Simulation summary

With HSEsol+SOC, we obtain for tetragonal SnVZr (I4/mmm, #139) a density of states within about 0.2 eV of the Fermi level of 0.415 states/eV per atom. Calculations on tetragonal GaTiCa (P4/nmm, #129) with HSE12s+SOC yield a density of states within about 0.2 eV of the Fermi level of 0.384 states/eV per atom. With HSE06, we obtain for hexagonal Al2CuSi (P6_3/mmc, #194) a density of states within about 0.2 eV of the Fermi level of 0.325 states/eV per atom, an elastic constant C11 of 76.53 GPa, an elastic constant C12 of 119.9 GPa, an elastic constant C13 of 78.58 GPa, an elastic constant C33 of 76.42 GPa and an elastic constant C44 of 24.57 GPa. With PBEsol, we obtain for tetragonal Ru2MnTa (P4/mmm, #123) a density of states within about 0.2 eV of the Fermi level of 0.469 states/eV per atom, a mean Fermi velocity of 3.978 10⁵ m/s, a spin polarisation near the Fermi level of 45.95 %, a shear modulus (Hill average) of 119.2 GPa, a Young's modulus (Hill average) of 309.4 GPa and an elastic constant C11 of 404.7 GPa. With r²SCAN, we obtain for CaPtPb2O6 (Cmmm) (+4.5% uniaxial strain along [100], other dimensions held) (remark: doubtful: the average over energy may be far from the value at the Fermi level itself, and can even change the other way) a density of states within about 0.2 eV of the Fermi level of 0.217 states/eV per atom. With LDA, we obtain for hexagonal iridium diboride (P6_3/mmc, #194) a density of states within about 0.2 eV of the Fermi level of 0.391 states/eV per atom. With r²SCAN+SOC, we obtain for cubic GaAuNi2 (Fm-3m, #225) a density of states within about 0.2 eV of the Fermi level of 0.557 states/eV per atom. Calculations on rutile vanadium(IV) oxide (P4_2/mnm, #136) with r²SCAN+SOC yield a density of states within about 0.2 eV of the Fermi level of 0.459 states/eV per atom, a largest spin moment on one atom of 1.113 μB and a largest orbital moment on one atom, in size of 0.022 μB. Calculations on Ir3PtSi4 (P4/mmm) with r²SCAN yield a density of states within about 0.2 eV of the Fermi level of 0.509 states/eV per atom. Calculations on orthorhombic Ru2Ti2CN (Imm2, #44) with optB88-vdW yield a density of states within about 0.2 eV of the Fermi level of 0.611 states/eV per atom. Calculations on orthorhombic GeTi3C3Sn (Amm2, #38) with OFR2 yield a density of states within about 0.2 eV of the Fermi level of 0.394 states/eV per atom. Calculations on ZrHfAlC (P-3m1) with PBEsol yield a density of states within about 0.2 eV of the Fermi level of 0.320 states/eV per atom, a shear modulus (Hill average) of 104.0 GPa, a Young's modulus (Hill average) of 249.1 GPa, an elastic constant C11 of 288.6 GPa, an elastic constant C12 of 67.93 GPa and an elastic constant C13 of 69.02 GPa. Calculations on rhombohedral ZnCuBa2 (R3m, #160) with LDA yield a density of states within about 0.2 eV of the Fermi level of 0.769 states/eV per atom and a mean Fermi velocity of 4.253 10⁵ m/s. With OFR2, we obtain for tetragonal NiCoZrSi2 (I-4m2, #119) (+2% [001] uniaxial strain) a density of states within about 0.2 eV of the Fermi level of 0.550 states/eV per atom, a spin polarisation near the Fermi level of 17.49 %, a largest spin moment on one atom of 0.584 μB, an energy relative to the unstrained cell of 3.198 meV/atom and a uniaxial stress, positive in tension of 4.189 GPa. With HSE06, we obtain for tetragonal BiAu3S4 (I-42m, #121) a density of states within about 0.2 eV of the Fermi level of 0.422 states/eV per atom, a shear modulus (Hill average) of 12.04 GPa, a Young's modulus (Hill average) of 34.17 GPa, an elastic constant C11 of 80.77 GPa, an elastic constant C12 of 65.33 GPa and an elastic constant C13 of 65.21 GPa. With r²SCAN, we obtain for Cr3Si-type trimolybdenum silicide (constrained to the Mo3Al lattice) (remark: doubtful) a density of states within about 0.2 eV of the Fermi level of 0.429 states/eV per atom. Calculations on trigonal Al3Cu2 (P-3m1, #164) (constrained to the Ru2Al3 lattice) with HSE06 yield a density of states within about 0.2 eV of the Fermi level of 0.219 states/eV per atom. Calculations on LuCuSi (P63mc) with mTASK yield a density of states within about 0.2 eV of the Fermi level of 0.151 states/eV per atom. With PBEsol, we obtain for MgTi2Mo (P4/mmm) a density of states within about 0.2 eV of the Fermi level of 1.055 states/eV per atom, a mean Fermi velocity of 2.607 10⁵ m/s, a shear modulus (Hill average) of 36.33 GPa, a Young's modulus (Hill average) of 96.87 GPa, an elastic constant C11 of 206.2 GPa and an elastic constant C12 of 86.94 GPa. With r²SCAN+SOC, we obtain for rhombohedral Sn2Si7C (R3m, #160) (-0.75% isotropic strain within the (0001) plane) a density of states within about 0.2 eV of the Fermi level of 0.102 states/eV per atom. With HSE06, we obtain for tetragonal AlZn2MgCa (I-4m2, #119) (-1.5% isotropic strain within the (001) plane) a density of states within about 0.2 eV of the Fermi level of 0.418 states/eV per atom and a mean in-plane stress, positive in tension of -0.979 GPa. With r²SCAN, we obtain for orthorhombic Tl2Ba (Imma, #74) a density of states within about 0.2 eV of the Fermi level of 0.276 states/eV per atom. With WC, we obtain for tetragonal Zn2NbTi (P4/mmm, #123) a density of states within about 0.2 eV of the Fermi level of 0.693 states/eV per atom and a mean Fermi velocity of 3.759 10⁵ m/s. With LDA, we obtain for monoclinic ZnAuPd (Cm, #8) (-1.5% isotropic strain within the (001) plane) a density of states within about 0.2 eV of the Fermi level of 0.210 states/eV per atom, an energy relative to the unstrained cell of 5.091 meV/atom and a mean in-plane stress, positive in tension of -3.831 GPa. With r²SCAN+rVV10, we obtain for hexagonal SnSi3 (P-6m2, #187) (-0.5% [0001] uniaxial strain) a density of states within about 0.2 eV of the Fermi level of 0.096 states/eV per atom. With r²SCAN, we obtain for hexagonal Ti4C2SbAs (P-6m2, #187) a density of states within about 0.2 eV of the Fermi level of 0.527 states/eV per atom. With LDA, we obtain for tetragonal SnPtCa (P4/nmm, #129) a density of states within about 0.2 eV of the Fermi level of 0.599 states/eV per atom. With r²SCAN+D3(BJ), we obtain for ReMoS3Te (P3m1) (at 3 GPa) a density of states within about 0.2 eV of the Fermi level of 0.366 states/eV per atom. With OFR2, we obtain for Pd4Se (P-421c) (+2.4% uniaxial strain along [001]) a density of states within about 0.2 eV of the Fermi level of 0.473 states/eV per atom, an energy relative to the unstrained cell of 1.659 meV/atom and a uniaxial stress, positive in tension of 1.525 GPa. With r²SCAN, we obtain for trigonal AISe (P3m1, #156) a density of states within about 0.2 eV of the Fermi level of 0.164 states/eV per atom. Calculations on cubic SnCuPtMg (F-43m, #216) with WC yield a density of states within about 0.2 eV of the Fermi level of 0.263 states/eV per atom and a mean Fermi velocity of 10.51 10⁵ m/s. Calculations on TaTiGe (P-62m) (on the lattice of ZrTiGe) with HSE06 (remark: doubtful: the average over energy may be far from the value at the Fermi level itself, and can even change the other way) yield a density of states within about 0.2 eV of the Fermi level of 0.481 states/eV per atom.